Calculated properties

V_Ga near the interface of Al2O3 with the As-terminated (001) face of In0.5Ga0.5As, 5.4 Å from interface 1 toward the In0.5Ga0.5As bulk, top As-terminated (001) In0.5Ga0.5As/Al2O3 boundary, bonds to 4 As by HSE06 (remark: one site in one model; a metastable level; the defect moves or rebonds away from this site; this method missed its lab check) => ε(+3/+2) − E_VBM, In0.5Ga0.5As 0.12 eV, (+3/+2) charge transition level below the CBM of In0.5Ga0.5As 0.40 eV, Fermi level above the amorphous Al2O3 VBM at which charge states +3 and +2 have equal formation energy 4.19 eV, E_CBM(a-Al2O3) − ε(+3/+2) 1.25 eV